Calculated properties

Within RPBE, interstitial B at the coincidence interface of tetragonal MoSi2(110) with Si-terminated 3C-SiC(111) (one solute atom per 0.71 nm², matched at 4:9 surface cells, rotated by 0.1°, SiC strained by -2% and -2.3%) (remark: the same calculation in r2SCAN missed its lab check; an idealized interface, with no sites tried inside the SiC; a lower, rearranged form isn't counted; includes a transfer of charge that parted faces wouldn't have) is found to have a Rice-Wang change in work of separation per solute atom, solute on the SiC fracture surface (negative if embrittling) of -1.46 eV.

The reaction [C6H6N]* + TiCl4 → Cl* + [C6H6N]TiCl3 at a full inhibitor layer of aniline (bound by aniline → C6H6N* + ½ H2; 4.5 per nm²) on clean (100)-oriented TiN surface (1.78 nm² cell) was studied in optB88-vdW//r2SCAN+rVV10 (remark: not checked against measurements; from a constrained structure, not a true saddle; the true top may be higher), where its transition-state energy relative to the separated reactants equals 2.02 eV.